{"formula": "ZrRuTe", "sg": "F-43m", "case": "temperature: 300", "xc": "Boltzmann equation in r2SCAN", "directionally averaged lattice thermal conductivity κ_L at 300 K from the r2SCAN phonon BTE [W m-1 K-1]": 18.35, "worst-direction phonon thermal conductivity k_ph at 300 K (Boltzmann transport, r2SCAN) [W m-1 K-1]": 18.35, "ratio of maximum to minimum directional lattice thermal conductivity at 300 K from the Boltzmann transport equation with the r2SCAN functional": 1.00, "mean ratio of phonon line width to phonon frequency at 300 K (DFT-BTE, r2SCAN) [%]": 0.34, "ratio of coherence conductivity κ_c to total lattice thermal conductivity κ_L at 300 K (BTE with the r2SCAN functional) [%]": 0.50}
{"formula": "Cu5S2Cl3", "sg": "C2", "xc": "r²SCAN", "incompressibility [GPa]": 60}